When LaTaO4 in P-4m2 is calculated with RPBE, the formation enthalpy is -2.73 eV per atom. When Ta6AlGeC4 in P-6m2 is calculated with PBEsol, the formation enthalpy is -0.60 eV per atom. When rhombohedral Al2BiLaO6 in R32, No. 155 is calculated with r2SCAN, the formation enthalpy is -2.93 eV per atom. When TiNiSi2 in Pmn21 is calculated with PBEsol (remark: doubtful: it includes the strain energy of another functional's geometry), the formation enthalpy is -0.62 eV per atom. When orthorhombic IrSSb in Pmn2_1, No. 31 is calculated with PBEsol (remark: doubtful: it includes the strain energy of another functional's geometry), the formation enthalpy is -0.49 eV per atom. When tetragonal BiInLaRh2 in I4mm, No. 107 is calculated with PBEsol, the formation enthalpy is -0.44 eV per atom. We ran r2SCAN on orthorhombic CsHgSe in Cmcm, No. 63 and found that its formation enthalpy is -0.54 eV per atom. When monoclinic CoEr2Ge3Ho in C2/m, No. 12 is calculated with PBE, the formation enthalpy is -0.79 eV per atom. When tetragonal Ba2OS in P4/mmm, No. 123 is calculated with r2SCAN, the formation enthalpy is -2.39 eV per atom. We ran PET-OMat-S (machine-learned potential) on monoclinic AlGa2N4Y in Pm, No. 6 and found that its formation enthalpy is -0.91 eV per atom. We ran LDA on monoclinic Bi3LaO8 in Cm, No. 8 (remark: doubtful: it includes the strain energy of another functional's geometry) and found that its formation enthalpy is -1.52 eV per atom. We ran PET-OMat-S (machine-learned potential) on tetragonal PdPtTi6 in P4/mmm, No. 123 and found that its formation enthalpy is -0.39 eV per atom.